First-principles data

crystal & space group & system & functional & remark & energy of substitution [eV] \\
\hline
tetragonal Zn$_{6}$CuMn & P4/mmm & Fe-for-Mn substitution (Fe$_{Mn}$), 1 in 4 & MACE-MPA-0 (machine-learned potential) & doubtful: it relaxed to a cell whose proportions differ from the given one's by over 8% & 0.18 \\
cubic AlCuIrMg & F$\bar{4}$3m & Ru-for-Ir substitution (Ru$_{Ir}$), 1 in 8 & LDA & doubtful: it includes the strain energy of another functional's geometry & 0.76 \\
tetragonal Al$_{3}$FeSi$_{2}$ & I4cm & Co-for-Fe substitution (Co$_{Fe}$), 1 in 4 & MS1 & doubtful & -0.18 \\
MgCN2 & Pnma & P substituting for N (site 2 of 2), 1 in 16 & vdW-DF3-opt2 & doubtful: it includes the strain energy of another functional's geometry & 3.53 \\